r2SCAN+rVV10 predicts that a Cl atom (in Cl3Hf; bonded to Hf; one of 3 alike) of the adsorbed product of the step O-H* + HfCl4 → O-HfCl3* + HCl on α-quartz SiO2(0001) with a geminal silanol surface concentration of 9.7 × 10¹⁴ cm⁻² (adsorption density 0.70 nm⁻²) (remark: the product may have lower forms) has a chlorine–hafnium bond length of 2.33 Å and a height above the topmost non-hydrogen atom of the adsorbate-free surface of 2.4 Å.